Computed values

Calculations on Cu1 H1 Ni1 in No. 123 with r²SCAN yield a minimum Ni–H interatomic distance of 1.79 Å and a minimum Cu–H interatomic distance of 1.89 Å.

With r²SCAN, we obtain for Ba2 Nb3 O10 Tl1 in No. 123 a minimum Nb–O interatomic distance of 1.76 Å, a minimum Ba–O interatomic distance of 2.77 Å and a minimum Tl–O interatomic distance of 3.15 Å.

Calculations on Cu3ZnW4O16 in P1 with r²SCAN+U yield a minimum W–O interatomic distance of 1.77 Å, a minimum Cu–O interatomic distance of 1.95 Å and a minimum Zn–O interatomic distance of 2.00 Å.

Calculations on TiTe5 in Cmcm with r²SCAN+rVV10 yield a shortest Te–Te bond length of 2.71 Å and a minimum Ti–Te interatomic distance of 2.87 Å.

Calculations on C12H4Cl4O2 in P-1 with r²SCAN+rVV10 yield a minimum C–H interatomic distance of 1.08 Å, a minimum C–O interatomic distance of 1.22 Å, a shortest C–C bond length of 1.35 Å and a minimum C–Cl interatomic distance of 1.71 Å.

With r²SCAN, we obtain for Ac1 K4 O8 Pm3 in No. 166 a minimum Pm–O interatomic distance of 2.40 Å, a minimum Ac–O interatomic distance of 2.50 Å and a minimum K–O interatomic distance of 2.79 Å.

Calculations on K4 O9 Os2 in No. 5 with r²SCAN yield a minimum Os–O interatomic distance of 1.75 Å and a minimum K–O interatomic distance of 2.61 Å.

With r²SCAN, we obtain for Ag1 La2 Pt1 in No. 11 a minimum La–Pt interatomic distance of 3.06 Å and a minimum Pt–Ag interatomic distance of 3.08 Å.

With r²SCAN, we obtain for Ni2 Y1 Zn3 in No. 191 a minimum Ni–Zn interatomic distance of 2.49 Å and a minimum Y–Ni interatomic distance of 2.94 Å.

Calculations on Ti5Mn4Ru in P4/mmm with r²SCAN yield a minimum Ti–Mn interatomic distance of 2.60 Å and a minimum Ti–Ru interatomic distance of 2.64 Å.

Calculations on cubic CaZrF6 in Fm-3m with r²SCAN yield a minimum Zr–F interatomic distance of 2.01 Å and a minimum Ca–F interatomic distance of 2.25 Å.

With r²SCAN, we obtain for Ba8 Cu1 In2 in No. 12 a minimum Ba–Cu interatomic distance of 3.44 Å and a minimum Ba–In interatomic distance of 3.56 Å.

Calculations on Ba1 O8 P2 W1 in No. 12 with r²SCAN+U yield a minimum P–O interatomic distance of 1.51 Å, a minimum W–O interatomic distance of 1.97 Å and a minimum Ba–O interatomic distance of 2.78 Å.

Calculations on SrMn2CrF8 in Cmmm with r²SCAN+U yield a minimum Cr–F interatomic distance of 2.02 Å, a minimum Mn–F interatomic distance of 2.11 Å and a minimum Sr–F interatomic distance of 2.38 Å.

Calculations on Ge1 Mg5 Pt6 in No. 65 with r²SCAN yield a minimum Pt–Ge interatomic distance of 2.69 Å and a minimum Mg–Pt interatomic distance of 2.70 Å.

Calculations on Ag1 F10 Hg4 in No. 12 with r²SCAN yield a minimum Ag–F interatomic distance of 2.06 Å and a minimum Hg–F interatomic distance of 2.32 Å.

Calculations on Br8 Li2 Pb1 Pu1 in No. 2 with r²SCAN+U yield a minimum Li–Br interatomic distance of 2.50 Å, a minimum Pu–Br interatomic distance of 2.73 Å and a minimum Pb–Br interatomic distance of 2.99 Å.

With r²SCAN, we obtain for NiPd5Zn2 in Pbam a minimum Ni–Pd interatomic distance of 2.50 Å and a minimum Pd–Zn interatomic distance of 2.59 Å.

Calculations on Ir5 Nb1 Ti2 in No. 55 with r²SCAN yield a minimum Ti–Ir interatomic distance of 2.60 Å and a minimum Nb–Ir interatomic distance of 2.67 Å.

Calculations on Hf1 Si2 Zr1 in No. 38 with r²SCAN yield a shortest Si–Si bond length of 2.43 Å, a minimum Hf–Si interatomic distance of 2.72 Å and a minimum Zr–Si interatomic distance of 2.72 Å.

With r²SCAN, we obtain for Au3 Cu1 Ti4 in No. 99 a minimum Ti–Au interatomic distance of 2.67 Å and a minimum Ti–Cu interatomic distance of 2.70 Å.

With r²SCAN+rVV10, we obtain for Br6 In1 Tl3 in No. 84 a minimum In–Br interatomic distance of 2.68 Å and a minimum Tl–Br interatomic distance of 3.28 Å.

Calculations on As1 S1 Sm1 in No. 62 with r²SCAN yield a shortest As–As bond length of 2.55 Å and a minimum Sm–S interatomic distance of 2.84 Å.

With r²SCAN, we obtain for Au1 Ca2 Cu1 Sb2 in No. 6 a minimum Cu–Sb interatomic distance of 2.75 Å, a minimum Ca–Cu interatomic distance of 2.84 Å and a minimum Au–Sb interatomic distance of 2.87 Å.